{"formula": "In-Ga-Zn oxide (amorphous, 2:1:3 metal atomic ratio)", "case": "O atom (neighbours Ga at 1.86 Å (which has 4 O), Ga at 1.96 Å (5 O), In at 2.24 Å (6 O), Ga at 2.33 Å (5 O)), defect-free, quenched sample 1, 1 eV broadening, energy scale calibrated to ZnO's measured peak", "xc": "LAK with a full core hole on r2SCAN geometries", "remark": "such values missed their lab check; a learned potential made the glass", "oxygen K-edge photoabsorption onset (defined by σ reaching 0.25 Mb) [eV]": 532.50, "normalized first moment of the O K-edge XAS spectrum over 528–548 eV [eV]": 538.43, "1st peak energy in O K-XANES (of 2 peaks) [eV]": 534.4, "O K-edge XAS peak position (peak 2 of 2) [eV]": 540.5}
{"formula": "α-cristobalite SiO2(101) with 4.9 single silanols per nm²", "case": "band of the Si-O stretch of OH bonded to Hf and Si (one mode per cell) at the reacting site before the step O-HfCl3* + MeOH → O-HfCl2(OMe)* + HCl (earlier: HfCl4 binds at O-H and loses Cl as HCl), 1.6 nm² cell", "xc": "PBEsol", "average length of the stretching bonds [Å]": 1.685}